Task: estimate the B3LYP-D4/C-PCM result for the first transition state in the aqueous cleavage of the Ge-S bond of Ge(OH)3-SGeH3 (a cluster model of sulfur-passivated germanium) by H3PO4 (3 further explicit waters, etchant at 1 mol/L, associative path; at this point: Ge-O forms and H transfer).
Answer: germanium–sulfur separation along the bond to the leaving group 2.207 Å, magnitude of the imaginary vibrational frequency 55 cm-1, internuclear distance of the nascent Ge–O bond 2.616 Å and angle θ between the incipient bond and the bond to the leaving group (LG) 89 deg